Within HSE06 on r²SCAN geometries, a Ga atom (bonded to 5 O; 3.26 Å from the defect) at interstitial H (charge -1; as H on metal; nearest metals Zn at 1.7 Å, Zn at 1.7 Å, Zn at 3.2 Å, Ga at 3.3 Å and Ga at 3.3 Å) in amorphous ternary oxide containing gallium and zinc in a mole ratio of 1 to 1 (remark: such values missed their lab check; a learned potential made the glass; usually not the lowest form at this charge) is found to have a C_Q (e²qQ/h) of ⁷¹Ga of -14.0 MHz.